{"formula": "orthorhombic HfSiO₄", "sg": "Cmmm, #65", "case": "(010)-oriented surface, 12.9 Å film", "xc": "HSE06@PBE", "electron affinity χ [eV]": 4.96}
{"formula": "cubic PtSnS", "sg": "P2₁3, #198", "case": "(001)-oriented surface, 6.1 Å film", "xc": "PBEsol", "electron affinity χ [eV]": 4.63}
{"formula": "C54 TiSi2", "sg": "Fddd", "case": "(001) surface, 10.7 Å film", "xc": "LDA", "density of states within about 0.2 eV of the Fermi energy [states/eV per atom]": 0.583}
{"formula": "Ruddlesden–Popper KLaTiO₄", "case": "(100)-oriented surface, 9.5 Å film", "xc": "MACE-MPA-0+D3(BJ) (machine-learned potential)", "surface energy per unit area [J/m²]": 1.10}
{"formula": "tetragonal ZrOS", "sg": "P4/nmm, #129", "xc": "SevenNet-0+D3(BJ) (machine-learned potential)", "E_f [eV/atom]": -2.61}
{"formula": "trigonal CdZnSe₂", "sg": "P3m1, #156", "case": "(112̄0)-oriented surface, 6.1 Å film", "xc": "LDA", "electron affinity χ [eV]": 4.14}
{"formula": "orthorhombic CaAg", "sg": "Cmcm, #63", "case": "neutral vacancy on the Ca sublattice, 24-atom cell, Ca-rich", "xc": "PBE", "E_form [eV]": 1.86}
{"formula": "Ba2H3NO6", "sg": "P-62m", "case": "K substituting for Ba, 1 in 4", "xc": "HSE06", "calculated largest E_g near the Fermi energy [eV]": 3.920, "calculated HOMO-LUMO energy gap ΔE_HL [eV]": 0.182, "net μ_spin per cell [μ_B]": 1, "maximum local spin moment [μ_B]": 0.138}